| Crystal | Case | Functional | Remark | avg. segregation energy per anti-site atom (ref. substitutional site in bulk RuAl, negative = attractive) [eV] |
|---|---|---|---|---|
| Ru occupying Al sites at an asymmetric grain boundary in CsCl-type RuAl (Σ = 27, misorientation 35.4°, boundary planes (1 -4 1) and (-11 -4 5)) | lowest arrangement found, 1.77 antisite atoms per nm² | RPBE | not checked against measurements | -0.71 |